formula	case	method	work function [eV]	observed
fcc nickel(001)	10.5-Å-thick slab	DFT-PBE	4.91	work function = 5.22 eV ((001) face)